Calculated properties

At the HSE06 ΔSCF on r2SCAN+rVV10 geometries level, a surface Al atom (bonded to 3 N, and to Xe of the adsorbate; 0.1 Å below the adsorbate-free surface's top heavy atom) beside reacted XeF2 (split into Xe (on Al) and 2 × F (on Al)) on bare AlN(10-10) (coverage 1.08 per nm²) (remark: its lab check passed, but had no case like this; its calibration, in a metal, may not carry over; other products may be lower) shows an Al 2p3/2 core-level binding energy (CLBE, from the surface's pre-adsorption vacuum level, aligned to one measured peak) of 78.16 eV.
At the r2SCAN ΔSCF on r2SCAN+rVV10 geometries level, a surface Al atom (bonded to 7 Al, and to C of the adsorbate; 0.2 Å above the adsorbate-free surface's top heavy atom) beside intact adsorbed CO2 on clean Al(111) surface (adsorbed at an areal density of 0.91/nm²) (remark: its lab check passed, but had no case like this; at best metastable, as a reacted form is lower) shows an Al 2p3/2 binding energy (referenced to the Fermi level, calibrated to one measured line) of 72.64 eV, an aluminum 2p3/2 core-electron binding energy shift (ΔCEBE) from the same level in the substrate of -0.01 eV, an initial-state term of ΔEB(Al 2p3/2) relative to the substrate line of -0.05 eV and a core-hole screening contribution to the Al 2p3/2 BE shift relative to the substrate signal of 0.04 eV.
At the r2SCAN ΔSCF on r2SCAN+rVV10 geometries level, an Al atom (in C4H10AlO3; bonded to 2 C and O, and to 2 O of the surface) of the adsorbed product of the step O-AlEt2* + O3 → O-AlEt(CH2CH2-OOOH)* (earlier: AlEt3 monomer binds at O-H and loses Et as C2H6) on hydroxylated α-Al2O3(0001) (15.3 bridging OH/nm²) (adsorbed at an areal density of 0.73/nm²) (remark: its lab check passed, but had no case like this; its calibration, in a metal, may not carry over; the product may have lower forms) shows an Al 2p3/2 core-level binding energy (CLBE, from the surface's pre-adsorption vacuum level, aligned to one measured peak) of 77.21 eV.